Computed values

Calculations on a surface Ni atom (bonded to 9 Ni, and to Ti of the adsorbate; level with the adsorbate-free surface's top heavy atom; one of 2 alike) beside the adsorbed product of the step Ti(NMe2)4 → Ti(NMe2)3* + NMe2* on bare Ni(111) slab (1.20 nm⁻² coverage) with PBEsol ΔSCF on r2SCAN+rVV10 geometries (remark: its lab check passed, but had no case like this; the product may have lower forms; about the mean of a spin-split line) yield a core-level Ni 2p3/2 binding-energy shift (relative to the substrate's own line) of -0.28 eV.

Calculations on a surface Ni atom (bonded to 5 Si, and to Ta of the adsorbate; 0.2 Å below the adsorbate-free surface's top heavy atom) beside intact adsorbed TaF5 on NiSi(010) (clean surface, Pnma indexing, b = shortest axis) (0.89 nm⁻² coverage) with RPBE ΔSCF on r2SCAN+rVV10 geometries (remark: its lab check passed, but had no case like this; the thin slab distorts; the surface is metastable, as it has a lower form; partly dissociated, with a bond stretched by over 18%; at best metastable, as a reacted form is lower) yield a core-level Ni 2p3/2 binding-energy shift (relative to the substrate's own line) of 0.15 eV.